Ti5C2N3 (I4/mmm, tetragonal) by LDA (remark: doubtful: it includes the strain energy of another functional's geometry) → formation enthalpy -1.74 eV per atom
AlB7N6P2 (Cm, monoclinic), 3 GPa by PBE+D3(BJ) → lattice parameter a 24.85 Å, b-axis length 2.714 Å, unit cell dimension c 4.780 Å, theoretical density 2.577 g/cm³, mean NN distance 1.529 Å, minimum first-shell distance around Al 1.703 Å
MoW2Nb (Pmmm, orthorhombic) by PBEsol → DOS within ~0.2 eV of E_F 0.418 states/eV per atom, average Fermi velocity 7.674 10⁵ m/s
CuZr (P-6m2, hexagonal) by PBEsol → formation enthalpy 0.16 eV per atom
Ti2HfPb3O9 (Cmmm, orthorhombic) by PBEsol → atomic volume 12.7 Å^3/atom
ringwoodite (magnesium orthosilicate) by PBE → lattice parameter a 8.149 Å, theoretical density 3.454 g/cm³, mean NN distance 1.797 Å, minimum first-shell distance around Si 1.681 Å, longest Si bond length in the first coordination shell 1.681 Å; vs measured: a = 8.071 Å (ringwoodite), density = 3.58 g/cm³ (spinel)
rutile titania, +1% strain applied along the [100] axis by PBEsol → strain-induced change in total energy 0.366 meV/atom, applied uniaxial stress (σ > 0 for tension) 1.334 GPa
GeGa4Te7 (P-3m1, trigonal) by LDA (remark: doubtful: it includes the strain energy of another functional's geometry) → formation enthalpy -0.15 eV per atom
Ga3Al2PAs4 (R3m) by TPSS (remark: doubtful: it includes the strain energy of another functional's geometry) → formation enthalpy -0.41 eV per atom
Zn4W3Nb3 (Amm2, orthorhombic), -3.6% biaxial strain parallel to (010) by PBE → DOS within ~0.2 eV of E_F 0.425 states/eV per atom, strain-induced change in total energy 50.12 meV/atom, average in-plane stress (tensile positive) -14.41 GPa
phosphorus, isolated sheet, uniaxial strain of -0.8% parallel to the shortest primitive vector by PET-OMat-S (machine-learned potential) (remark: without LO-TO splitting) → ω_max(Γ) 466 cm⁻¹
rock-salt tin arsenide by PBEsol+SOC → DOS within ~0.2 eV of E_F 0.323 states/eV per atom, average Fermi velocity 14.64 10⁵ m/s